DFT results

compound & symmetry & theory & electron effective mass m* [m_e] \\
\hline
Al2SnTe & I-42d, tetragonal & mTASK & 0.34 \\